First-principles data

Task: estimate the HSE06 result for the (001) face of CrAl2 (I4_1/amd, no. 141) (slab thickness = 17.3 Å) (remark: doubtful: it includes the strain energy of another functional's geometry).
Answer: surface energy σ 1.20 J/m^2

Q: What does PET-OMAD-S (machine-learned potential) give for the (010) face of Ca2RuSi2 (C2/m, no. 12) (slab thickness = 8.5 Å)?
A: The surface energy σ is 1.20 J/m^2.

Task: estimate the HSE06 result for the (010) face of V5Si (Cmmm, no. 65) (slab thickness = 12.2 Å) (remark: doubtful: it includes the strain energy of another functional's geometry).
Answer: surface energy σ 3.20 J/m^2

Task: estimate the PBEsol result for the (010) face of LaCrS3 (Pnma, no. 62) (slab thickness = 3.8 Å) (remark: doubtful).
Answer: surface energy σ 0.61 J/m^2

Q: What does LDA give for the (010) surface of Al2O3 (C2/c) (8.6 Å film)?
A: The surface energy σ is 1.88 J/m^2.
Experimentally, Al2O3 (phase not stated) has a mean surface energy of 0.905 J/m² (face).

Task: estimate the PET-OMat-S (machine-learned potential) result for the (11-20) face of PtNiAl3 (P3m1, no. 156) (slab thickness = 8.2 Å).
Answer: surface energy σ 1.44 J/m^2

Task: estimate the PET-MAD-S 1.6 (machine-learned potential) result for the (10-10) face of SrPdIn (P-62m, no. 189) (slab thickness = 6.5 Å).
Answer: surface energy σ 0.83 J/m^2

Task: estimate the HSE06 result for the (010) face of Mg2Rh3Si (Cmmm, no. 65) (slab thickness = 6.3 Å) (remark: doubtful: it includes the strain energy of another functional's geometry).
Answer: surface energy σ 1.90 J/m^2

Q: What does HSE06 give for the (11-20) face of La2AsSb (P6_3/mmc, no. 194) (slab thickness = 4.4 Å) (remark: doubtful: it includes the strain energy of another functional's geometry)?
A: The surface energy σ is 0.77 J/m^2.

Task: estimate the SOGGA result for the (11-20) face of Hf2AlN (R-3m, no. 166) (slab thickness = 6.3 Å) (remark: doubtful: it includes the strain energy of another functional's geometry).
Answer: surface energy σ 2.26 J/m^2

Task: estimate the r2SCAN+D3(BJ) result for the (110) surface of Y2ZrAs3 (I4/mmm) (5.6 Å film) (remark: doubtful: it includes the strain energy of another functional's geometry).
Answer: surface energy σ 0.92 J/m^2

Q: What does PET-OMAD-S (machine-learned potential) give for the (11-20) face of Au2Sb (P6_3/mmc, no. 194) (slab thickness = 8.3 Å)?
A: The surface energy σ is 0.89 J/m^2.